Crystal & Symmetry & Case & Method & r2SCAN+vdW rms vibrational amplitude of Ge per Cartesian direction at 298 K [Å] \\
\hline
GeLi$_{2}$O$_{4}$Zn & Pc, monoclinic & element: Ge & r2SCAN+rVV10, harmonic & 0.072 \\